DFT results

[r2SCAN+rVV10//rev-vdW-DF2] AlH(CH₃)₂* dissociation to Al(CH₃)₂* and H* on the Al/Ir-terminated IrAl(110) surface at a preadsorbed PF₃ coverage of 2.9 nm⁻², 1.02 nm² cell (remark: the same calculation in rev-vdW-DF2 missed its lab check on clean surfaces' barriers; a bond is so stretched that an adsorbate may be little more than its pieces; no saddle, as the path falls straight to the products): ΔE_max of the proposed path vs. adsorbed reactant = 0.12 eV, energy of the highest point on the proposed reaction path with respect to the isolated adsorbed products = 0.39 eV
[optB88-vdW//rev-vdW-DF2] the reaction CHC(O)O* → CHCO* + O* on Ir(100) (remark: the same calculation in rev-vdW-DF2 missed its lab check; no saddle was found on the path): ΔE_max of the proposed path vs. adsorbed reactant = 0.53 eV
[r2SCAN+rVV10//rev-vdW-DF2] decomposition of chemisorbed or physisorbed SiH₂I to surface-bound SiH₂ and I on Si/Ti-terminated Ti₅Si₃(0001) (remark: the same calculation in rev-vdW-DF2 missed its lab check; run without spin, with rev-vdW-DF2's change with spin added; the program warned about an electronic state; a lower path, on which other bonds change too, may exist; a much lower path may exist; no saddle was found on the path): ΔE_max of the proposed path vs. adsorbed reactant = 1.09 eV
[rev-vdW-DF2] MoOF₄* → MoF₄* + O* on Mo(110) precovered with 10.7 NH/nm², 1.12 nm² cell (remark: this method missed its lab check on clean surfaces' barriers; the barrier may be too high, as the path starts above the reactants' lowest state; the layer rearranges into a higher form than its reference, and a lower one may exist; no saddle, and the path may rise further): ΔE_max of the proposed path vs. adsorbed reactant = 1.00 eV, peak energy of the proposed reaction pathway with respect to the gaseous reactant = -1.54 eV
[optB88-vdW//rev-vdW-DF2] Al(CH3)2(Cp)* ⟶ Al(CH₃)₂* + (Cp)* on Al/Ni-terminated NiAl (110) (remark: the same calculation in rev-vdW-DF2 missed its lab check; an adsorbate's ring lies on the surface, and has nearly left its metal; no saddle was found on the path): ΔE_max of the proposed path vs. adsorbed reactant = 0.01 eV
[RPBE//rev-vdW-DF2] reaction Ru(EtCp)(dmpd)* → Ru(cyclo[C(CH2CH3)CCHCHCH])(dmpd)* + H* on Ru(10-15), dmpd: 2,4-dimethylpentadienyl (remark: the barrier may be far too high, as the path may not begin at the reactant's lowest pose; no saddle, as the path falls straight to the products): ΔE_max of the proposed path vs. adsorbed reactant = 0.70 eV, peak energy of the proposed reaction pathway with respect to the gaseous reactant = -0.84 eV
[r2SCAN+rVV10//rev-vdW-DF2] the reaction Al(CH3CH(CH2)CH3)2(CH3)* → Al(CH3CH(CH2)CH3)(CH3)* + CH3CH(CH2)CH3* on Al-terminated D023-ZrAl3(110) (remark: the same calculation in rev-vdW-DF2 missed its lab check; no saddle, as the path falls straight to the products): ΔE_max of the proposed path vs. adsorbed reactant = 0.21 eV, peak energy of the proposed reaction pathway with respect to the gaseous reactant = -1.41 eV
[optB88-vdW//rev-vdW-DF2] reaction Ti(CH3)2Cp2* → Ti(CH3)Cp2* + CH3* on Si-terminated C54-TiSi2(111) precovered with 2.8 (Cp) per nm², 1.82 nm² cell (remark: the same calculation in rev-vdW-DF2 missed its lab check on clean surfaces' barriers; no saddle, and the path may rise further): ΔE_max of the proposed path vs. adsorbed reactant = 0.21 eV
[optB88-vdW//rev-vdW-DF2] loss of one Cl atom from adsorbed Zn(C₂H₅)₂Cl to the W(110) surface, leaving Zn(C₂H₅)₂* and Cl* (remark: the same calculation in rev-vdW-DF2 missed its lab check; a bond is so stretched that an adsorbate may be little more than its pieces; no saddle, as the path falls straight to the products; the top lies below the separated reactants or products): ΔE_max of the proposed path vs. adsorbed reactant = -0.05 eV
[r2SCAN+rVV10//rev-vdW-DF2] the reaction SiH2I2* → SiH2I* + I* on Si-terminated CoSi2(111) precovered with 3.4 (EtCp) per nm², 1.49 nm² cell (remark: the same calculation in rev-vdW-DF2 missed its lab check on clean surfaces' barriers; the layer has a lower arrangement that the search missed; a lower path may have been missed; no saddle, and the path may rise further): ΔE_max of the proposed path vs. adsorbed reactant = 2.27 eV, peak energy of the proposed reaction pathway with respect to the gaseous reactant = 1.76 eV
[RPBE//rev-vdW-DF2] the reaction Al(Me-amd)Cl2* → Al(Me-amd)Cl* + Cl* on Al/Cu-terminated θ-CuAl2(101), Me-amd: N,N'-dimethylacetamidinate (remark: an earlier saddle may be higher; no saddle was found on the path): ΔE_max of the proposed path vs. adsorbed reactant = 0.06 eV, peak energy of the proposed reaction pathway with respect to the gaseous reactant = -0.02 eV
[r2SCAN+rVV10//rev-vdW-DF2] SiH₃CH₃* dissociation to SiH₂CH₃* + H* on the (101̄2) face of Si-terminated NbSi₂ carrying 7.8 CH₃O per nm², 1.53 nm² cell (remark: the same calculation in rev-vdW-DF2 missed its lab check on clean surfaces' barriers; the surface itself rearranges; an adsorbed state may be short-lived; the layer rearranges into a higher form than its reference, and a lower one may exist; the barrier may be far too high, as the top wasn't joined to the reactant; no saddle, as the path falls straight to the products): ΔE_max of the proposed path vs. adsorbed reactant = 1.22 eV, energy of the highest point on the proposed reaction path with respect to the isolated adsorbed products = 0.86 eV